pristine Mo(110), full inhibitor layer of trichloro(propyl)silane (bound by Si(nPr)Cl3 → SiC3H7* + 3 Cl*), supercell area 1.54 nm², surface density 2.0 molecules per nm² | rev-vdW-DF2//r2SCAN+rVV10 (remark: r2SCAN+rVV10 missed its lab check on layers' densities and losses; the first product reacted further) | layer-averaged reaction energy per molecule -5.10 eV | ΔE_rxn for re-adsorbing the most weakly bound molecule -4.54 eV
a-Si3N4 surface bearing 4.3 NH2 groups and 4.3 NH groups per nm², full inhibitor layer of imidazole (bound by imidazole → C3H3N2* + H*, opening a bond of the surface), supercell area 1.16 nm², surface density 1.7 molecules per nm² | HSE06-D3(BJ)//r2SCAN+rVV10 (remark: r2SCAN+rVV10 missed its lab check on layers' densities and losses; one more molecule would fit; one patch of a glass that a learned potential made; sensitive to the site; the slab has a lower form; this layer may not form) | layer-averaged reaction energy per molecule -1.33 eV | ΔE_rxn for re-adsorbing the most weakly bound molecule -1.25 eV
amorphous HfO2 with 6.7 OH per nm², full inhibitor layer of aniline (bound by aniline + OH* → C6H6N* + H2O), 1.19 nm² cell, 4.2 molecules per nm² | optB88-vdW//r2SCAN+rVV10 (remark: r2SCAN+rVV10 missed its lab check on layers' densities and losses; one patch of a glass that a learned potential made; the full layer is unfavourable at 200 °C and 100 Pa) | layer-averaged reaction energy per molecule 0.26 eV | ΔE_rxn for re-adsorbing the most weakly bound molecule 0.55 eV
a-SiO2 in the dried state (surface concentration of free OH: 1.4/nm²) with Si sites that are strained and exposed, full inhibitor layer of aniline (bound by aniline → C6H6N* + H*, opening a bond of the surface), supercell area 1.45 nm², surface density 1.4 molecules per nm² | HSE06-D3(BJ)//r2SCAN+rVV10 (remark: r2SCAN+rVV10 missed its lab check on layers' densities and losses; one more molecule would fit; one patch of a glass that a learned potential made; sensitive to the site; the slab has a lower form) | layer-averaged reaction energy per molecule -2.35 eV
bare TiN(100) slab, full inhibitor layer of butyl(dimethylamino)dimethylsilane (bound by SiMe2(nBu)(NMe2) → SiC8H20N* + ½ H2), supercell area 1.78 nm², surface density 1.7 molecules per nm² | r2SCAN+rVV10 (remark: this method missed its lab check on layers' densities and losses; this layer may not form) | layer-averaged reaction energy per molecule -1.23 eV | ΔE_rxn for re-adsorbing the most weakly bound molecule -1.05 eV
bare Ru(0001), full inhibitor layer of (dimethylamino)dimethyl(3,3,3-trifluoropropyl)silane (bound by SiMe2(C2H4CF3)(NMe2) → SiC7H15NF3* + ½ H2), 1.57 nm² cell, 1.9 molecules per nm² | r2SCAN+rVV10 (remark: this method missed its lab check on layers' densities and losses) | layer-averaged reaction energy per molecule -1.46 eV | ΔE_rxn for re-adsorbing the most weakly bound molecule -1.23 eV
bare Cu(111), full inhibitor layer of thiophene (bound by thiophene → C4H3S* + ½ H2), 1.48 nm² cell, 4.7 molecules per nm² | optB88-vdW//r2SCAN+rVV10 (remark: r2SCAN+rVV10 missed its lab check on layers' densities and losses; the full layer is unfavourable at 200 °C and 100 Pa) | layer-averaged reaction energy per molecule -0.04 eV | ΔE_rxn for re-adsorbing the most weakly bound molecule 0.06 eV
amorphous Al2O3 with 7.2 OH per nm², full inhibitor layer of 1,2-ethanedithiol (bound by ethanedithiol + OH* → C2H5S2* + H2O), 1.11 nm² cell, 2.7 molecules per nm² | ωB97M-V//r2SCAN+rVV10 (remark: r2SCAN+rVV10 missed its lab check on layers' densities and losses; one patch of a glass that a learned potential made; the full layer is unfavourable at 200 °C and 100 Pa; the slab has a lower form) | layer-averaged reaction energy per molecule -0.16 eV | ΔE_rxn for re-adsorbing the most weakly bound molecule 0.14 eV